Computed values

Si adatom on Au(100) by r2SCAN+rVV10 → distance to the nearest Au atom (at its lowest site) 2.41 Å, height above the clean surface's outermost atom (at its lowest site) 1.06 Å, Bader charge (at its lowest site) 1.01 e, magnitude of its Hirshfeld spin moment (at its lowest site) 0.00 μB